1. Ni₂Pt₂GeSi₃ [Pm, monoclinic], (001)-plane biaxial strain: +1.6%: PBEsol unit-cell parameter a 5.436 angstrom, cell length b 3.561 angstrom, length of lattice vector c 5.752 angstrom, mass density 9.910 g/cm^3, average nearest-neighbor distance 2.339 angstrom, shortest center-to-vertex distance in the Pt coordination polyhedron 2.414 angstrom
2. calcium stannate (CaSnO₃) [R3m, rhombohedral], at a pressure of 4 GPa: HSE06@PBE calculated direct band gap 4.974 eV
3. ZrBr [R-3m]: LDA (VWN) ⟨vF⟩ 1.976 10⁵ m/s
4. Al5InGa2Sb2As6 [Pm], -1% uniaxial strain along [010]: PBEsol d_max from In to its first coordination shell 2.776 angstrom, ⟨ε⊥⟩ 0.256 %
5. CoMn₂F₉ [P-3m1, trigonal]: PBE+U unit-cell parameter a 5.514 angstrom, length of lattice vector c 6.664 angstrom
6. spinel zinc thiochromite: LDA largest atomic spin magnetic moment 2.764 μ_B
7. NiNbSi₄ [Amm2, orthorhombic], at a pressure of 4 GPa: PBEsol density of states within about 0.2 eV of the Fermi energy 0.527 states/eV per atom
8. ZnGeO₂ [Cmc2₁, orthorhombic]: vdW-DF-cx volume 11.7 Å³ per atom
9. PdCoCr₂ [P4/mmm, tetragonal]: PET-OMat-S (machine-learned potential) stiffness matrix element C44 150.3 GPa, Poisson's ratio from the Hill-averaged bulk and shear moduli 0.249, aggregate compressional wave velocity VP 6.025 km s⁻¹, vt (polycrystal) 3.481 km s⁻¹, Debye temperature from elastic constants 500.4 K
10. TiHfB₄ [P6/mmm, hexagonal], uniaxially strained by +3.6% along [0001], zero transverse strain: r2SCAN lowest q = 0 optical phonon frequency ν_opt (minus sign if imaginary) 205.7 1/cm
11. Al₄Ag₃Ti₇ [P4mm, tetragonal]: PBE density of states within about 0.4 eV of the Fermi energy 1.018 states/eV per atom
12. GeSb₂Se₂Te₂, 2D sheet, -1.5% in-plane biaxial strain: RPBE CBM effective mass 0.34 mₑ
13. Cd4SSeTe2 [Pmm2]: PET-MAD-S 1.6 (machine-learned potential) lowest q = 0 optical phonon frequency ν_opt (minus sign if imaginary) -37.43 1/cm
14. PtCo₆Mn [P4/mmm, tetragonal], (100)-plane biaxial strain: +0.75%: PBEsol calculated band gap 0.00 eV
15. WZrSi₄ [C2/m, monoclinic]: PET-MAD-S 1.6 (machine-learned potential) compression modulus 142 GPa
16. MgK₂O₂ [Immm, orthorhombic]: PBEsol (remark: doubtful) harmonic mean of the directional hole effective masses 8.238 mₑ